| Formula | Symmetry | System | Functional | Remark | Equilibrium Ea for Nb-vacancy-assisted diffusion from the ground-state site, Nb-rich [eV] | N-rich equilibrium activation enthalpy of diffusion via V_Nb, with its most stable site as the zero of energy [eV] |
|---|---|---|---|---|---|---|
| niobium subnitride (Nb2N) | No. 162 | dissolved Cu, chemical potentials bounded by the elemental phases or spontaneous vacancy formation, competing compounds not considered | RPBE on r2SCAN geometries | the same calculation in r2SCAN missed its lab check | 5.20 | 3.98 |